Crystal & Space group & Case & Theory & Remark & Result \\
\hline
AlGe$_{2}$Mo$_{2}$Si & Amm2 & - & r²SCAN & - & N(E) within ~0.4 eV of E$_{F}$ 0.383 states/eV per atom; ΔE$_{mix}$ vs. I4mm MoAlGe and I4mm MoSiGe -12.87 meV per atom \\
TaCr2 & Fd-3m & Ru substituting for Cr, 1 in 16 & HSEsol & - & N(E) within ~0.4 eV of E$_{F}$ 0.698 states/eV per atom \\
CaTi2O4-type Fe$_{3}$O$_{4}$ & - & arsenic-on-oxygen substitution (site 2 of 3), substitution level 1/24 & GGA-PBEsol & doubtful: the cells may differ in a second way, such as a distortion that only some of them made, so their differences needn't come from the stated change & N(E) within ~0.4 eV of E$_{F}$ 0.602 states/eV per atom; near-E$_{F}$ spin polarization 3.41 %; total spin moment m$_{s}$ of the cell 1.444 Bohr magnetons \\
Ca$_{2}$InPd$_{4}$Sb$_{3}$ & P-4m2 & neutral antisite indium on the antimony sublattice (4-fold site), 30-atom supercell & r²SCAN & - & N(E) within ~0.4 eV of E$_{F}$ 0.460 states/eV per atom \\
Al$_{2}$C$_{3}$HfTi$_{4}$ & R-3m & - & r²SCAN & - & N(E) within ~0.4 eV of E$_{F}$ 0.314 states/eV per atom \\
Mo$_{2}$NbSe$_{8}$Ti & Pmm2 & - & r2SCAN+rVV10 & - & N(E) within ~0.4 eV of E$_{F}$ 0.547 states/eV per atom \\
Bi10Te3 & R-3m & - & optPBE-vdW & - & N(E) within ~0.4 eV of E$_{F}$ 0.175 states/eV per atom \\
RhV$_{7}$ & I4/mmm & - & MS1 & - & N(E) within ~0.4 eV of E$_{F}$ 0.989 states/eV per atom \\
CrRh$_{2}$Se$_{4}$ & P-1 & - & MS-B86bl & - & N(E) within ~0.4 eV of E$_{F}$ 0.353 states/eV per atom; largest local magnetic moment (spin contribution) 3.324 Bohr magnetons \\
Co$_{2}$Hf & Fd-3m & - & r²SCAN & - & N(E) within ~0.4 eV of E$_{F}$ 1.251 states/eV per atom \\
Ga$_{9}$Ir$_{2}$Y$_{3}$ & C2/m & neutral oxygen interstitial defect, 28-atom supercell & r²SCAN & - & N(E) within ~0.4 eV of E$_{F}$ 0.245 states/eV per atom \\
Nb2Mo3 & R-3m & - & GAM & - & N(E) within ~0.4 eV of E$_{F}$ 0.572 states/eV per atom \\
La$_{2}$NiPt$_{3}$Si$_{4}$ & P-4m2 & - & r2SCAN+SOC & - & N(E) within ~0.4 eV of E$_{F}$ 0.510 states/eV per atom \\
PtSi$_{3}$Y$_{2}$ & P6/mmm & zinc-on-silicon substitution, substitution level 1/12 & r2SCAN+SOC & - & N(E) within ~0.4 eV of E$_{F}$ 0.350 states/eV per atom \\
GaLa$_{3}$YZn$_{3}$ & R3m & - & LDA & - & N(E) within ~0.4 eV of E$_{F}$ 0.903 states/eV per atom \\
BaCoGa6 & P4/mmm & - & WC & - & N(E) within ~0.4 eV of E$_{F}$ 0.505 states/eV per atom \\